Simulation summary

r²SCAN molecular dynamics gives the Si recoil in Si (Fd-3m) (bonded to 4 Si, 144-atom cell at 0 K, kicked along [0.78 0.26 1], 25° from pointing at a bonded neighbour, on a line that passes 0.9 Å from the Si atom 3.7 Å ahead, one trajectory after a recoil of 20.6 eV) a potential energy over the perfect crystal's (at 3.82 fs) of 1.74 eV, a potential energy over the perfect crystal's (at 4.81 fs) of 2.85 eV, a potential energy over the perfect crystal's (at 8.03 fs) of 7.47 eV, a potential energy over the perfect crystal's (at 12.1 fs) of 7.99 eV, a potential energy over the perfect crystal's (at 16.85 fs) of 5.21 eV and a potential energy over the perfect crystal's (at 24.37 fs) of 6.99 eV.